Simulation summary

## NiAl (Pm-3m), off-center H on Ni's site
RPBE + defect scattering theory results
remark: not checked against measurements
dρ_0/dc (c → 0): 5.13 μΩ cm per at.%

## α-niobium dioxide, As_O center, site 16f (3 × Nb, mean bond length 2.08 Å)
DFT-r2SCAN results
remark: this charge state isn't settled
As–Nb nearest-neighbour bond length for charge +1: 2.37 Å
distance of the As atom from the lattice site, charge +1: 0.64 Å
As–Nb nearest-neighbour bond length for charge -1: 2.46 Å
distance of the As atom from the lattice site, charge -1: 0.66 Å

## amorphous Si₄O₅N₂ network, reaction Si-N + NH3 → Si-NH2 + H-N of one molecule with one Si-N bond, N bound to 3 Si is displaced from Si with 3 O and 1 N ligands, at a single representative 1.76 Å bond forming Si–N–Si angles of 111° and 119°
r²SCAN+rVV10 results
remark: this method missed its lab check on reaction energies; a learned potential made the glass
reaction Gibbs energy at 25 °C and 1 bar partial pressure of each gas: 2.15 eV
reaction Gibbs energy at 400 °C and 1 bar partial pressure of each gas: 2.78 eV
reaction Gibbs energy at 900 °C and 1 bar partial pressure of each gas: 3.56 eV

## Ta(NH)I₂* + HI* formation from Ta(HI)(NH)I₂* on the (10-11) plane of ε-TaN with a terminating N layer
RPBE//rev-vdW-DF2 results
remark: this method puts whole depositions too far uphill
energy change of the surface reaction, each species adsorbed on its own: -1.15 eV

## the gas-phase reaction HfCp(NMe2)3 → Hf(NMe2)3 + Cp
ωB97M-V//PBE0-D3(BJ) results
remark: not checked against measurements
BDE_298: 430.2 kJ mol⁻¹
ΔG (298 K, 1 bar): 368 kJ mol⁻¹
ΔG (500 K, 1 bar): 326 kJ mol⁻¹
ΔG (700 K, 1 bar): 284 kJ mol⁻¹

## amorphous form of In₂O₃, 12 O atoms (those within 4 Å of the defect) at an O vacancy holding one H (charge +1; as H on metal; the missing O was bonded to 4 In; nearest metals In at 1.9 Å, In at 2.2 Å, In at 2.3 Å, In at 2.5 Å and In at 3.7 Å)
DFT-r2SCAN results
remark: not checked against measurements; a learned potential made the glass; without the cell's charged background, about 0.2 eV higher per unit of positive charge
mean initial-state chemical shift in O 1s binding energy with respect to the same sites in the defect-free host: 0.14 eV

## cubic Al₃Sc (scandium trialuminide) (Pm-3m), Ga_Sc center
LAK + defect scattering theory results
remark: not checked against measurements
dρ_0/dc (c → 0): 13.9 μΩ cm per at.%

## hexagonal Hf₅Ir₃ (P6₃/mcm), crystal structure from r2SCAN
r²SCAN + Boltzmann transport with a constant mean free path results
remark: this method missed its lab check; so anisotropic that a polycrystal's value can lie far from the mean
apparent charge-carrier density from the modulus of the mean Hall constant at 295 K: 1.10 ×10²² cm⁻³
Hall mobility μ_H at 295 K per nanometer of mean free path: 2.68 cm2/V·s

## fluorinated (-111) surface of monoclinic ZrO₂ with 18.0 F atoms per nm², reaction Zr* + F* + Zn(C2H5)2(g) → Zr(C2H5)* + ZnF(C2H5)(g) at a top Zr atom (originally bonded to already come out onto the surface, 6.4 Å from its site, and has 6 F), rebuilt surface geometry, in-plane cell area 1.33 nm²
ωB97M-V//r²SCAN+rVV10 results
remark: not checked against measurements; includes a rearrangement of the surface; the surface has many rebuilt forms, and lower ones may exist; the surface is metastable, as it has a lower form
reaction energy ΔE for taking up the ligand: 1.00 eV

## H-terminated Si(100)-(2×1) (one H per dimer atom), N atom (in C4H12NSi; bonded to 2 C and Si) of the adsorbed product of the step Si-H* + SiH2(NEt2)2 → Si-SiH2(NEt2)* + HNEt2, at a coverage of 0.85/nm²
r²SCAN ΔSCF on r²SCAN+rVV10 geometries results
remark: its lab check passed, but had no case like this; the product may have lower forms
N 1s binding energy (referenced to the vacuum level of the adsorbate-free surface, calibrated to one measured line): 402.80 eV

## reaction H2O* + Cl* → HCl* + OH* on Mo/Si-terminated tetragonal MoSi2(110)
rev-vdW-DF2 results
remark: this method missed its lab check
activation energy relative to the separately adsorbed reactants: 0.91 eV

## reaction Ni(acac)* + H* → Ni* + Hacac* on Ni(111), Hacac: acetylacetone (enol), acac: acetylacetonate
rev-vdW-DF2 results
remark: this method puts whole depositions too far uphill
energy change of the surface reaction, each species adsorbed on its own: 0.83 eV

## isolated Ti adatom at a close-packed step edge of Mo(110)
transition-state theory on r²SCAN+rVV10 results
remark: this method missed its lab check on barriers; the slab's magnetism may be an artefact
k_terrace per path for hopping (T = 25 °C): 860000 s⁻¹
k_terrace per path for hopping (T = 100 °C): 1.8e+07 s⁻¹
k_terrace per path for hopping (T = 250 °C): 5.7e+08 s⁻¹
k_terrace per path for hopping (T = 400 °C): 3.9e+09 s⁻¹

## C54 TiSi2 (Fddd), In on Ti's site
DFT-PBEsol results
remark: not checked against measurements
Ω_rel: 9.6 Å^3
formation energy sensitivity to equibiaxial tensile strain in the (001) plane, ∂E_form/∂ε: -113 meV/%
strain coefficient of the formation energy for uniaxial stress along [100], tension positive: -23 meV/%

## amorphous Si₃N₄ with 4.3×10¹⁴ cm⁻² NH₂ and 4.3×10¹⁴ cm⁻² NH, reaction N-H* + HfCp(OMe)3 → N-Hf(OMe)3* + CpH (HfCp(OMe)3 = (cyclopentadienyl)trimethoxohafnium), surface cell area 1.16 nm²
rev-vdW-DF2//r²SCAN+rVV10 results
remark: r2SCAN+rVV10 missed its lab check on barriers; its edge-sharing tetrahedra may be unusually reactive; one patch of a glass that a learned potential made; the slab has a lower form
barrier height measured from the adsorbed state: 1.14 eV
E_TS relative to the separated reactants: 0.12 eV

## an O vacancy near the interface of SiO2 on the polar faces of 4H-SiC, 5.3 Å into the amorphous SiO2 from interface 2, the C face, (000-1), of 4H-SiC against SiO2, at a site bonded to 2 Si
DFT-HSE06 results
remark: one site in one model; shallow levels aren't counted
favored charge state with the Fermi energy at the 4H-SiC VBM: 2 e
q at E_F = E_CBM (4H-SiC): 0.00 e

## Al,Y-codoped t-ZrO₂ (P42/nmc) with 3.12% Al and 3.12% Y on the cation sublattice and 1.56% of O sites vacant for charge compensation, σ = 0, single SQS configuration, Zr₃₀AlYO₆₃
DFT (LDA) results
remark: not checked against measurements
direction-averaged optical permittivity: 5.47

## unsupported (010) nanosheet comprising 6 cationic layers of orthorhombic Pbcn-HfO₂, 4.9 x 5.7 x 5.2 Å reference cell for hkl, uncovered surfaces
r²SCAN+rVV10 results
remark: not checked against measurements
longitudinal surface stress along the 4.90 Å edge of the surface cell (negative if compressive): 1.07 N/m
surface stress f_⊥ (perpendicular to the 4.90 Å cell edge, positive for tension): 3.45 N/m
absolute value of the shear surface stress τ_xy with x parallel to the 4.90 Å lattice vector: 4.57 N/m

## heavily arsenic-doped Si₃Ge (P-4m2) with 4.17% silicon-site substitution (1.5×10²¹ cm⁻³), ordered alloy, periodic array of neutral dopants, site beside 2 Si and 2 Ge, at the undoped r2SCAN lattice, site symmetry mm2, no spin-orbit coupling
HSE06 on r²SCAN geometries results
remark: this method missed its lab check; another form is close in energy, and other methods may prefer it; the sampled k-points may miss some valleys
optical effective mass of the undoped host with the same number of electrons added in a jellium background: 0.438 m0
unscreened ω_p of the jellium-compensated pristine host at equal electron concentration: 2.18 eV

## zinc-blende Si₀.₅Ge₀.₅ (F-43m), Pd_Si center, ordered alloy, ground-state structure in each charge state
DFT-HSE06 results
remark: the same atoms are lower as another defect; the spin is unsure; not checked against measurements
Fermi level above E_V at which the stable charge state changes between +1 and 0, for a hydrostatic volume change of -1.5%: 0.235 eV
Fermi level above E_V at which the stable charge state changes between +1 and 0, for a hydrostatic volume change of +1.5%: 0.252 eV
ε(+1/0) − E_VBM at +2% (001) biaxial strain, lowest-energy orientation: 0.019 eV
defect level E(+1/0) − E_v in the most stable orientation, uniaxially stressed along [110] to -1% strain: 0.121 eV
defect level E(+1/0) − E_v in the most stable orientation, uniaxially stressed along [110] to +1% strain: 0.199 eV

## single-layer MoS₂ after substitution of 11.5 S/nm² by Cl, 1.40 nm² supercell
HSE06//r²SCAN+rVV10 results
valence band maximum of the slab relative to vacuum: -4.95 eV
vacuum-aligned CBM energy of the slab: -3.59 eV

## Pca21-phase Hf₀.₅Zr₀.₅O₂ with tin on 6.25% of its cation sites and charge-uncompensated vacancies on 3.12% of its O sites, no applied stress, one quasirandom Hf₁₅Zr₁₅Sn₂O₆₂ supercell, single-domain homogeneous reversal, Pbcm-mediated, O crossing from one side of the cation planes to the other
r²SCAN+rVV10 results
remark: this method missed its lab check; real films switch at far lower fields
homogeneous-switching coercive field from the path's steepest slope, forward: 13.7 MV/cm
intrinsic switching field from the maximum slope of the energy path, backward: 13.6 MV/cm

## I–Os pair (neutral atoms, isolated), pair energy minus the sum of the isolated-atom energies, lowest state found
scalar-relativistic LDA results
remark: not checked against measurements; lacks spin-orbit coupling, which matters here
interatomic potential at 2 Å: -0.906 eV
interatomic potential at 2.2 Å: -3.123 eV
interatomic potential at 2.4 Å: -3.582 eV

## EI fragmentation W(CO)₂(NO) + e⁻ → [NO]⁺ + W(CO)₂ + 2e⁻ (gas phase)
CCSD(T)//ωB97X-D3(BJ) results
remark: not checked against measurements; some of this molecule's thresholds have a large triples correction
0 K thermochemical threshold energy: 12.51 eV